compound; case; functional; remark; P.E. w.r.t. the resting slab and a non-interacting projectile [eV]
initially clean buckled-dimer Si(100)-p(2×2) with 13.5 F atoms added per nm²; one impact of a neutral 5 eV F atom, θ = 0°, aim point 0.1 Å from the topmost Si atom, impact parameters 1.30 Å to F at 0.8 Å above the top and 1.50 Å to F at 0.6 Å above the top, T = 0 K, at peak force on the projectile; r2SCAN+rVV10 on r2SCAN geometries; "not checked against measurements; one trajectory, not a mean"; 0.42